First-principles data

amorphous InGaZnO4 of low density (4.75 g/cm³), O atom (neighbours Ga at 1.96 Å (which has 4 O), In at 2.19 Å (5 O), In at 2.21 Å (5 O), In at 2.25 Å (5 O); 2.71 Å from the defect) at an O vacancy (charge +2; the missing O was bonded to 2 In, 1 Ga and 1 Zn; nearest metals Ga at 2.1 Å, In at 2.2 Å, In at 2.7 Å, Zn at 2.9 Å and Ga at 3.1 Å) | LAK on r2SCAN geometries (remark: such values missed their lab check; a learned potential made the glass; includes a lasting rearrangement of the glass) | NQCC C_Q for ¹⁷O 1.43 MHz | electric-field-gradient (EFG) asymmetry η 0.53